Calculated properties

Ti19V4O48 (C2/m)
functional: r2SCAN+U
net moment: 0.00 μB/atom

Ta4TiHf3Si9P3S4 (P4mm)
functional: r2SCAN meta-GGA
net moment: 0.00 μB/atom

Ca7CuV4O12 (calcium copper vanadium oxide) (P3m1)
functional: HSE06 hybrid DFT
net moment: 0.00 μB/atom

Ni2VPb intermetallic (Cmcm)
functional: r2SCAN meta-GGA
net moment: 0.00 μB/atom

Y2PdPb6 (Fm-3m)
functional: r2SCAN meta-GGA
net moment: 0.00 μB/atom

CaIr2Be2 intermetallic (I4/mmm)
functional: r2SCAN meta-GGA
net moment: 0.00 μB/atom

ZnSbO3F (Immm)
functional: r2SCAN+rVV10
net moment: 0.00 μB/atom

ScInO3 (scandium indium oxide) (R-3)
functional: HSE06+D3
net moment: 0.00 μB/atom